Q: What does DFT (PBE) give for V_Nb⁰ in tetragonal ZrNbCN in #123 (32-atom simulation cell)?
A: The density of states within about 0.4 eV of the Fermi level is 0.350 states/eV per atom.

Task: estimate the DFT (PBE) result for Zr substituting for Nb (site 1 of 4) in TaNb4N5 in Amm2 (25% Zr).
Answer: density of states within about 0.4 eV of the Fermi level 0.289 states/eV per atom